Simulation summary

ordered Ge₀.₅Si₂.₅N₄ (Pm) was studied in GFN1-xTB (tight binding), where its direction-averaged hole mass mh (harmonic mean) equals 1.834 m_0.
Within HSE06@PBE, PbCdSeTe (R3m) is found to have a calculated minimum direct energy gap of 1.346 eV.
Within LDA (VWN), MnCo₂Au (Pmm2) is found to have a magnetization M of 1.72 μB per atom.
Within LDA (VWN), MoReSe₃Te (P3m1) (P = 6 GPa) is found to have an average DOS within approximately ±0.2 eV of the Fermi level of 0.590 states/eV per atom and a maximum local spin moment of 0.000 μB.
Within PBEsol, K₂H₂OS (Pm) is found to have a calculated energy band gap of 3.13 eV.
Within PBEsol, ordered Ge₀.₁₂₅Si₀.₈₇₅ (Cm) (input geometry with Cm symmetry) is found to have a density of 2.734 g/cm³, a mean distance to the closest neighbouring atom of 2.358 Å, an a-axis lattice constant of 12.82 Å, a lattice constant b of 3.872 Å, a lattice parameter c of 6.692 Å and a β angle of the conventional unit cell of 100.1 °.
BaSrHf2O6 (P4/mmm) (+4.5% shear strain between [001] and [110]) was studied in GLLB-SC (remark: doubtful: the result may have an error that comes from the set-up or the analysis), where its conduction-band effective mass equals 0.55 m_0.
Within PBEsol, LaYAl₂O₆ (Fm3̄m) is found to have a min. optical phonon freq. at Γ (imag. as negative) of -236.4 1/cm.
GaInAl₂N₄ (P4/mmm) was studied in PBEsol, where its single-crystal elastic constant C33 equals 348.3 GPa, its single-crystal elastic constant C44 equals 192.9 GPa, its polycrystalline Poisson's ratio ν (Hill average) equals 0.226, its polycrystalline longitudinal elastic wave velocity vl equals 8.213 km/s, its transverse elastic wave velocity in the polycrystal equals 4.888 km/s and its Debye temperature from elastic constants equals 751.4 K.
Within PBE+D3(BJ), InB₇P₈ (Pmm2) is found to have an E_f of 0.21 eV per atom.
Sr₃CdF₈ (Pm3̄m) was studied in PBE, where its average volume per atom equals 16.0 Å³/atom.
Cs₂CuF₆ (Fm3̄m) was studied in PW91, where its average DOS within approximately ±0.2 eV of the Fermi level equals 0.595 states/eV per atom, its spin polarization ratio near the Fermi energy equals 99.99 % and its maximum local spin moment equals 0.485 μB.